Simulation summary

Calculations on CsClF2 in C2/m, no. 12 with DFT-r2SCAN yield a bulk modulus of 10 GPa.
With DFT-PBEsol, we obtain for ZnGa2STe2Se in P1, no. 1 a bulk modulus of 40 GPa.
Calculations on AsPTe3 in P2/m, no. 10 with rVV10 yield a bulk modulus of 38 GPa.
With DFT-PBEsol, we obtain for Zr4NiCu3 in P4/mmm, no. 123 a bulk modulus of 136 GPa.
Calculations on BaErB2O6 in R-3, no. 148 with SevenNet-0 (machine-learned potential) yield a bulk modulus of 64 GPa.
With DFT-PBEsol, we obtain for CdSn3Se4 in P4/mmm, no. 123 a bulk modulus of 58 GPa.
Calculations on CdIn2SiO6 in R-3, no. 148 with DFT-PBEsol yield a bulk modulus of 158 GPa.
With DFT-PBEsol, we obtain for TiMo2VSi4 in Pmm2, no. 25 a bulk modulus of 188 GPa.
With PET-OMAD-S (machine-learned potential), we obtain for Ti2PdSi2 in Immm, no. 71 a bulk modulus of 151 GPa.
Calculations on In2Ga2TeS5 in Cm with MACE-MPA-0+D3(BJ) (machine-learned potential) yield a bulk modulus of 34 GPa.
Calculations on ZrCu2Sn in Fm-3m with vdW-DF-C09 yield a bulk modulus of 136 GPa.
Calculations on Fe2Co3Ni in P4mm, no. 99 with DFT-PBEsol yield a bulk modulus of 218 GPa.
With DFT-r2SCAN, we obtain for PbCdSTe in R3m, no. 160 a bulk modulus of 26 GPa.
With DFT-PBEsol, we obtain for SrLaAgS3 in C2/m a bulk modulus of 57 GPa.
With DFT (LDA), we obtain for Al2SeSI2 in P-1 (remark: doubtful: it relaxed to a cell whose proportions differ from the given one's by over 8%) a bulk modulus of 16 GPa.
Calculations on Zr2TaRh9 in P-3m1, no. 164 with PET-OMat-S (machine-learned potential) yield a bulk modulus of 228 GPa.
Calculations on Ag2ZnGa in I-4m2, no. 119 with MACE-MPA-0 (machine-learned potential) yield a bulk modulus of 69 GPa.
With r2SCAN+D3(BJ), we obtain for Zr3Se2Te4 in P-3m1, no. 164 a bulk modulus of 29 GPa.
Calculations on Ta2Ru2PtCo3 in C2/m, no. 12 with PET-OMat-S (machine-learned potential) yield a bulk modulus of 238 GPa.
Calculations on RuCuAl2 in Fm-3m, no. 225 with PET-OMAD-S (machine-learned potential) yield a bulk modulus of 163 GPa.
With DFT-PBEsol, we obtain for Li2Ga2Se3Te in C2, no. 5 a bulk modulus of 36 GPa.
With HISS, we obtain for Fr2SnCl4 in I4/mmm, no. 139 a bulk modulus of 18 GPa.
Calculations on Ti2Si3C5 in P3m1, no. 156 with DFT-PBEsol yield a bulk modulus of 195 GPa.
With DFT-PBEsol, we obtain for NaAgGa2S4 in I-42m a bulk modulus of 57 GPa.
Calculations on HgZnPb2As4 in I-4, no. 82 with PET-OMat-S (machine-learned potential) yield a bulk modulus of 45 GPa.
With DFT-PBEsol, we obtain for ZnInAlSe4 in I-4 a bulk modulus of 37 GPa.
With PET-MAD-S 1.6 (machine-learned potential), we obtain for NaKInGaF6 in F-43m, no. 216 a bulk modulus of 50 GPa.
Calculations on Cd2Al in P-62m, no. 189 with DFT-PBEsol yield a bulk modulus of 58 GPa.
Calculations on YNi2GeP in I4mm with DFT-HSE06 yield a bulk modulus of 144 GPa.
With PET-OMAD-S (machine-learned potential), we obtain for CuIn2PSe2 in I-4m2, no. 119 a bulk modulus of 61 GPa.
Calculations on Ag3SbTe3 in R3c, no. 161 with PET-OMAD-S (machine-learned potential) yield a bulk modulus of 37 GPa.
Calculations on Cs2Zn2AsP in C2/m with MACE-MPA-0 (machine-learned potential) yield a bulk modulus of 31 GPa.